DFT results

formula & symmetry & case & theory & calculated bandgap [eV] & observed \\
\hline
K2CuC2O6 & Fdd2 & at 3 GPa & r2SCAN+D3(BJ) & 1.71 & - \\
Hf6CoTe2 & P-62m & - & HSE & 0.00 & - \\
tetragonal Se$_4$SnTi & P$\bar{4}$2c, #112 & P = 1.5 GPa & r²SCAN & 0.00 & - \\
rhombohedral Al$_2$As$_3$In$_3$N$_2$ & R3m, #160 & (0001) plane strained biaxially by +2.4% & r²SCAN & 0.00 & - \\
K4Na2PBi & P-6m2 & on the lattice of K4Na2AsBi & LDA & 0.00 & - \\
SiTe & C2 & - & HISS & 1.07 & SiTe (amorphous): optical gap 1.24 eV (mobility edge to mobility edge transition, pump-probe reflectivity) \\
triclinic Bi$_4$MgO$_8$ & P$\bar{1}$, #2 & - & HSE & 1.93 & - \\
silver & - & (111) plane strained biaxially by +1.5% & HSE & 0.00 & unstrained Ag (Fm-3m): band gap 0 eV (a metal, no gap) \\
C28H18N6 & P-1 & at 1.5 GPa & mTASK & 0.27 & - \\
hexagonal neptunium tribromide & P6$_3$/m, #176 & (0001) plane strained biaxially by +2.4% & r²SCAN & 1.36 & - \\
tetragonal AuCuIn$_8$Ni$_2$ & P422, #89 & - & GGA-PBEsol & 0.00 & - \\
tetragonal AlCoMnRh & P$\bar{4}$2m, #111 & - & HSE & 0.00 & - \\
triclinic C$_{12}$H$_{12}$N$_2$Te$_2$ & P$\bar{1}$, #2 & +1.5% axial strain in the [001] direction & r2SCANh & 2.13 & - \\
rhombohedral Mg$_2$Mn$_2$S$_3$Te & R3m, #160 & keeping the Mg$_2$Hg$_2$S$_3$Te lattice & HSE & 1.74 & - \\
monoclinic As$_2$K$_4$PPb$_4$Sb & Cm, #8 & - & r²SCAN & 0.57 & - \\
rhombohedral I$_3$Sn & R$\bar{3}$, #148 & - & revPBE0 & 3.36 & - \\